Compound  Symmetry  Case  Functional  Remark  Result
α-quartz SiO2(0001), bare and closed by Si–O–Si bridges  -  one impact of a neutral 25 eV Ar atom, incident along the normal, aimed at a point 0.1 Å from the highest Si atom, on a line that passes 1.57 Å from O at the top and 1.51 Å from O 0.1 Å below the top, slab at 0 K, depths below the host's highest atom, negative above it  r²SCAN molecular dynamics  one trajectory, not a mean  distance from the projectile to its nearest atom (at 57.5 fs) 3.26 Å; distance from the projectile to its nearest atom (at 74 fs) 3.71 Å
amorphous gallium zinc oxide (5:1 Ga:Zn) with one O replaced by Cl  -  -  r2SCAN meta-GGA  a learned potential made the glass; not checked against measurements  standard deviation over sites of the transition level (+1/-1) 0.34 eV
Br/Mo(110) at a coverage of 10.7 atoms/nm²  -  recoil ejection of Br from the surface, topmost Br, bonded to 1 surface Mo atom, initial velocity along the outward normal, 0.84 nm² supercell, T = 0 K  PBEsol on r²SCAN geometries  the same calculation in r2SCAN missed its lab check on differences between elements' cohesive energies  frozen-atom removal energy (to take neutral Br far away with every atom frozen) 2.85 eV
ZrN  Fm-3m  biaxial tension, εxx = εyy, σzz = 0, z ⊥ (111)  r2SCAN meta-GGA  past the first instability in r2SCAN  stiffness of the softest long-wavelength acoustic wave (at 12% biaxial strain) 45.9 GPa; stiffness of the softest long-wavelength acoustic wave (at 14% biaxial strain) 25.9 GPa; stiffness of the softest long-wavelength acoustic wave (at 16% biaxial strain) 8.1 GPa
rutile SnO2  P42/mnm  B on Sn's site, charge -1, B relaxed off the site, like an interstitial beside a vacancy  HSE06 (partly with r²SCAN force constants) + T-matrix  not checked against measurements; the defect's scattering is probably a little low; a charged defect's resonance can depend on the cell's size  lowest resonant phonon-scattering frequency (sharp or broad, from the scattering phase shifts) 3.1 THz
amorphous Ru48W12C40  -  melt-quenched, atoms at rest  PBEsol + Kubo-Greenwood  the same calculation in r2SCAN missed its lab check on glasses; some light atoms bonded to each other; a learned potential made the glass  residual resistivity 162 μΩ cm
oxidative addition reaction Co(CO)3 + CH4 → CoH(CH3)(CO)3 in the gas phase  -  -  PW6B95-D3(BJ)//ωB97X-D3(BJ)  the same calculation in ωB97M-V missed its lab check on transition metals' reaction enthalpies; a species has a lower, rearranged form  reaction enthalpy at 298 K 90.1 kJ/mol
Si(100)-(2×1):F with F–Si–Si–F dimers  -  F atom (in C5H2F6O2; bonded to C; F-C 1.34 Å; one of 3 alike) of reacted hexafluoroacetylacetone (enol) (inserted into a surface Si-Si bond), adsorbed at a surface density of 0.85 × 10¹⁴ per cm²  r²SCAN ΔSCF on r²SCAN+rVV10 geometries  its lab check passed, but had no case like this; other products may be lower  core-level F 1s binding energy (from the vacuum level of the adsorbate-free surface, calibrated to one measured line) 693.11 eV
aqueous conversion of [Ba(C2HO4)(H2O)7]⁺ (tricapped trigonal prismatic, singlet, ligand bound by 2 carboxyl O, protonated at carboxyl O) to [Ba(C2HO4)(H2O)6]⁺ (dodecahedral, singlet, ligand bound by 2 carboxyl O, protonated at carboxyl O)  -  balanced by liquid water; ligand, in any protonation state: oxalate  ωB97M-V/SMD//B3LYP-D4 with no outer waters  not checked against measurements  standard Gibbs energy change at 25 °C 3.2 kJ/mol
GaN  -  vacancy–Mg complex (VGa–MgGa), spin-polarized, total moment 0 μB at charge state 0 and 1 μB at charge state -1, not the lowest-energy structure but a metastable one at charge state -1  r2SCAN meta-GGA  the spin is unsure; a lower electronic state was found; such barriers missed their lab check, and real ones can be far lower  classical capture barrier from the configuration-coordinate curves (electron capture at charge 0) 0.01 eV; Marcus capture barrier (electron capture at charge 0) 0.02 eV; classical capture barrier from the configuration-coordinate curves (hole capture at charge -1) 0.14 eV; Marcus capture barrier (hole capture at charge -1) 0.05 eV
second intermediate in the aqueous cleavage of the Si-N bond of SiF3-N(SiH3)2 (a cluster model of silicon nitride) by F⁻  -  4 further explicit waters, etchant at 1 mol/L, associative path; at this point: adduct  B3LYP-D4/C-PCM  -  Si-N distance (bond to the leaving group) 1.820 Å; Si-O distance (new bond) 1.916 Å; angle between the new bond and the bond to the leaving group 89 degrees
adlayer of CH3CH(CH2)CH3 on the Al termination of Ni2Al3(10-11)  -  1.21 nm² of surface per periodic cell  rev-vdW-DF2  -  work function (0.8 per nm²) 3.76 eV; mean Bader charge per adsorbate (0.8 per nm²) -0.79 e; work function (1.7 per nm²) 3.69 eV; mean Bader charge per adsorbate (1.7 per nm²) -0.79 e; work function (2.5 per nm²) 3.77 eV; mean Bader charge per adsorbate (2.5 per nm²) -0.77 e